First-principles data

At the transition-state theory on RPBE//r2SCAN+rVV10 level, the etch step (*Si)2(*SiCl)SiCl + HCl(g) → (*Si)2SiCl2 + *SiHCl (HCl breaking the Si-Si dimer bond; doped with P; P in place of a subsurface Si, two bonds from the site) on (2×1)-reconstructed Si(100) surface with each dimer atom capped by a single Cl (A_cell = 1.18 nm²) (remark: r2SCAN+rVV10 missed its lab check on barriers; a state is metallic, and so sensitive to the k-mesh; for very heavy doping, and the dopant's effect is uncertain by about 0.1 eV) shows a log₁₀[r(1 Torr, 25 °C)/s⁻¹] for reaction from the gas phase (r per free site) of -35.0, a log₁₀[r(1 Torr, 250 °C)/s⁻¹] for reaction from the gas phase (r per free site) of -18.7 and a log₁₀[r(1 Torr, 600 °C)/s⁻¹] for reaction from the gas phase (r per free site) of -9.9.
At the transition-state theory on ωB97M-V//r2SCAN+rVV10 level, the etch step (*NH)3SiF + HF(g) → (*NH)2SiF2 + *NH2 (HF breaking the Si-N back bond; NH in place of three of the site's O neighbours) on hydroxylated low-cristobalite SiO₂(101) with 4.9 non-geminal silanols per nm² (1.63 nm² slab cell) (remark: r2SCAN+rVV10 missed its lab check on barriers) shows a log10 of the rate of passing over the activation barrier in s⁻¹ per available site, gas reactant at 1 Torr, 25 °C of -7.2, a log10 of the rate of passing over the activation barrier in s⁻¹ per available site, gas reactant at 1 Torr, 250 °C of -3.2, a log10 of the rate of passing over the activation barrier in s⁻¹ per available site, gas reactant at 1 Torr, 600 °C of -1.1, a log10 of the surface reaction rate constant in s⁻¹ at 25 °C, from the adsorbed state of -7.0, a log10 of the surface reaction rate constant in s⁻¹ at 250 °C, from the adsorbed state of 1.1 and a log10 of the surface reaction rate constant in s⁻¹ at 600 °C, from the adsorbed state of 5.3.